Simulation summary

Within r²SCAN, O_{i} in rhombohedral aluminium trifluoride (remark: the guest may have taken a host atom's site) is found to have a shortest O–Al bond length, q = -2 of 1.69 Å.
Within r2SCAN+rVV10, O_{As} in ordered In0.75Al0.25As (P-43m) (alloy with ordered site occupancies) is found to have a shortest O–Al bond length, q = -1 of 1.77 Å and a distance of the O atom from the lattice site, charge -1 of 0.77 Å.
Within HSE06, O_{N} in Al7BN8 (Cm) (ordered alloy structure, 2a position with a local environment of 1 B and 3 Al, site–neighbour distances averaging 1.83 Å) (remark: this charge state isn't settled) is found to have a shortest O–Al bond length, q = +1 of 1.82 Å, a distance of the O atom from the lattice site, charge +1 of 0.49 Å, a shortest O–Al bond length, q = -1 of 1.81 Å and a distance of the O atom from the lattice site, charge -1 of 0.51 Å.
Within DD-RSH-CAM, O on P's site in zinc-blende AlP (F-43m) is found to have a shortest O–Al bond length, q = +1 of 1.94 Å, a distance of the O atom from the lattice site, charge +1 of 0.50 Å, a shortest O–Al bond length, q = 0 of 1.90 Å, a distance of the O atom from the lattice site, charge 0 of 0.60 Å, a shortest O–Al bond length, q = -1 of 1.83 Å and a distance of the O atom from the lattice site, charge -1 of 0.80 Å.
O_{i} in B3 aluminium arsenide was studied in DD-RSH-CAM, where its shortest O–Al bond length, q = 0 equals 1.68 Å and its shortest O–Al bond length, q = -2 equals 1.96 Å.
Within r²SCAN, O_{N} in YAl3N4 (Cm) (ordered alloy structure, 2a position with a local environment of 2 Al and 2 Y, site–neighbour distances averaging 1.99 Å) (remark: this charge state isn't settled) is found to have a shortest O–Al bond length, q = 0 of 1.79 Å and a distance of the O atom from the lattice site, charge 0 of 0.29 Å.